According to optB86b-vdW on r2SCAN geometries, dissolved Ag in NbAl3 [I4/mmm] (rich limits set by the pure elements or spontaneous vacancies, ignoring other compounds) (remark: the same calculation in r2SCAN missed its lab check) has a Nb-rich equilibrium activation enthalpy of diffusion via V_Al, with its most stable site as the zero of energy of 3.17 eV and an equilibrium activation energy for diffusion by the Al vacancy mechanism, relative to its most stable site (Al-rich limit) of 3.97 eV.